First-principles data

cubic MgRh (Pm-3m, #221), in the RhAl lattice; rev-vdW-DF2; direction-averaged Drude plasma frequency: 7.564 eV; bulk resistivity × MFP, directional mean: 7.232 10⁻¹⁶ Ω m²
fcc Ca (Fm-3m), +1% biaxial strain in the (111) plane; PBE+D4 (remark: doubtful); direction-averaged Drude plasma frequency: 3.947 eV; unscreened plasma energy in the basal plane: 4.052 eV
hexagonal AuYGe (P6<sub>3</sub>mc, #186), in the LuAuGe lattice; PBEsol; direction-averaged Drude plasma frequency: 1.506 eV; unscreened plasma energy in the basal plane: 1.658 eV; ω<sub>p</sub> ∥ c: 1.141 eV; bulk resistivity × MFP, directional mean: 90.42 10⁻¹⁶ Ω m²; in-plane ρλ product: 82.53 10⁻¹⁶ Ω m²; c-axis resistivity–mean free path product: 111.8 10⁻¹⁶ Ω m²
trigonal Ag<sub>3</sub>Pd<sub>2</sub> (P-3m1, #164); PBEsol; direction-averaged Drude plasma frequency: 4.750 eV; unscreened plasma energy in the basal plane: 4.341 eV; ω<sub>p</sub> ∥ c: 5.477 eV; bulk resistivity × MFP, directional mean: 15.38 10⁻¹⁶ Ω m²; in-plane ρλ product: 16.13 10⁻¹⁶ Ω m²; c-axis resistivity–mean free path product: 14.08 10⁻¹⁶ Ω m²
tetragonal TiTaC<sub>2</sub> (P4/mmm, #123), superlattice with a 1 + 1 repeat; PBEsol; direction-averaged Drude plasma frequency: 6.268 eV; unscreened plasma energy in the basal plane: 6.274 eV; ω<sub>p</sub> ∥ c: 6.256 eV; bulk resistivity × MFP, directional mean: 9.368 10⁻¹⁶ Ω m²; in-plane ρλ product: 9.338 10⁻¹⁶ Ω m²; c-axis resistivity–mean free path product: 9.429 10⁻¹⁶ Ω m²
D022 Pd<sub>3</sub>Nb (I4/mmm, #139); PBEsol (remark: doubtful: the differences between the cells may be largely numerical noise or rounding); direction-averaged Drude plasma frequency: 4.466 eV; bulk resistivity × MFP, directional mean: 13.20 10⁻¹⁶ Ω m²
tetragonal Al<sub>3</sub>Ru<sub>2</sub> (I4/mmm, #139); PBEsol; direction-averaged Drude plasma frequency: 4.311 eV; unscreened plasma energy in the basal plane: 4.844 eV; ω<sub>p</sub> ∥ c: 2.970 eV; bulk resistivity × MFP, directional mean: 16.75 10⁻¹⁶ Ω m²; in-plane ρλ product: 13.61 10⁻¹⁶ Ω m²; c-axis resistivity–mean free path product: 31.04 10⁻¹⁶ Ω m²
rhombohedral Sb (R-3m), +1% uniaxial strain along [1-100], other dimensions held; r2SCAN; direction-averaged Drude plasma frequency: 2.227 eV; bulk resistivity × MFP, directional mean: 90.37 10⁻¹⁶ Ω m²
Sc3YN (Pm-3m); PBEsol; direction-averaged Drude plasma frequency: 4.062 eV; bulk resistivity × MFP, directional mean: 8.357 10⁻¹⁶ Ω m²; Poisson's ratio (Hill): 0.367; v<sub>L</sub> (polycrystal): 5.279 km s⁻¹; polycrystalline transverse sound velocity: 2.418 km s⁻¹; θ<sub>D</sub> from the mean sound velocity: 303.1 K
CoCuAl2 (Fm-3m), on the lattice of RhCuAl2; r2SCAN (remark: doubtful); direction-averaged Drude plasma frequency: 6.051 eV; bulk resistivity × MFP, directional mean: 9.689 10⁻¹⁶ Ω m²
cubic Nb<sub>2</sub>Ta (Fd-3m, #227); PBEsol; direction-averaged Drude plasma frequency: 4.365 eV; bulk resistivity × MFP, directional mean: 12.80 10⁻¹⁶ Ω m²; Poisson's ratio (Hill): 0.354; v<sub>L</sub> (polycrystal): 4.972 km s⁻¹; polycrystalline transverse sound velocity: 2.362 km s⁻¹; θ<sub>D</sub> from the mean sound velocity: 301.4 K
trigonal SnCuAuPd<sub>2</sub> (P3m1, #156); PBEsol; direction-averaged Drude plasma frequency: 6.253 eV; unscreened plasma energy in the basal plane: 6.558 eV; ω<sub>p</sub> ∥ c: 5.594 eV; bulk resistivity × MFP, directional mean: 9.925 10⁻¹⁶ Ω m²; in-plane ρλ product: 9.493 10⁻¹⁶ Ω m²; c-axis resistivity–mean free path product: 10.92 10⁻¹⁶ Ω m²